barium lead silicide (BaPbSi) (Pmn2_1)
functional: DFT (r2SCAN)
incompressibility: 27 GPa

lead nickel vanadate (I4_1cd)
functional: r²SCAN+U
highest magnetic moment on any atom: 1.68 Bohr magnetons
saturation magnetic polarisation Js: 0.00 T
FM stabilisation energy against the most favourable competing order: -14 meV per magnetic atom

PbBrCl (Pnma)
functional: DFT (r2SCAN)
total (electronic + ionic) dielectric constant: 54

CaYZnGaAs2O2 (R3m)
functional: HSE06 with spin-orbit coupling where it matters, over all directions
CBM effective mass: 0.15 m0

Cs3Y2ScSe3S3 (Cm)
functional: DFT (r2SCAN)
calculated electronic band gap: 2.1 eV

silver niobium sulfide (AgNbS2) (R3m)
functional: r²SCAN+rVV10
ΔEf: -0.9 eV per atom

Mn2Ge (Pnma)
functional: DFT (r2SCAN)
calculated electronic band gap: 0.0 eV

lead bismuth gold sulfide (Pb2BiAuS4) (Cm)
functional: rev-vdW-DF2
ΔEf: -0.4 eV per atom

lead lutetium oxide (Pb4Lu2O7) (Iba2)
functional: an independent-particle absorption spectrum (r²SCAN, shifted to HSE06's gap)
calculated absorption onset relative to the band gap: 0.17 eV
optical birefringence at 589 nm: 0.021
589 nm refractive index: 2.34

Be2PN3 (Imm2), temperature: 300, mass of: P, mass: 75.0
functional: Boltzmann equation in r²SCAN, with P's mass set to 75
coherence fraction κC/(κP + κC) at 300 K from r2SCAN BTE calculations with one element's mass modified: 0.20 %
Γ_4ph/Γ_total of heat-carrying phonons at 300 K (r2SCAN, BTE, mass of one element changed): 1.6 %
κ-weighted median phonon MFP at 300 K with mass substitution on one element (Boltzmann transport, r2SCAN meta-GGA): 201.3 nm
lattice thermal conductivity along the a axis at 300 K from the Boltzmann transport equation in r2SCAN with the atomic mass of one element changed: 241.71 W m-1 K-1
b-direction κph at 300 K from the Peierls–Boltzmann equation at the r²SCAN level, with one element assigned a different atomic mass: 116.41 W m-1 K-1
lattice thermal conductivity along the c axis at 300 K (BTE, r2SCAN, one element's mass modified): 100.60 W m-1 K-1

magnesium nickel zinc germanide (MgNiZn2Ge) (P4/nmm), (001)-oriented surface, without spin polarization
functional: DFT-PBEsol
E_vac − EF: 3.5 eV

magnesium mercury cadmium selenide (Mg2HgCdSe4) (I-42m)
functional: AMSET without the carriers' screening of phonons (r²SCAN's bands fitted to HSE06's, with spin-orbit coupling)
μe (AMSET, 600 K): 70 cm²/(V s)
(S²σ)_max (n-type, T = 600 K, AMSET): 2.9 μW/(cm K²)
S (AMSET, ne = 10¹⁹ cm⁻³, T = 600 K): -171 μV K⁻¹
maximum n-type thermoelectric figure of merit at 600 K for an assumed κL: 0.15
μe (AMSET, 600 K, second-best axis): 72 cm²/(V s)
polar optical phonon scattering rate of electrons in the pure crystal at 600 K: 140.1 per ps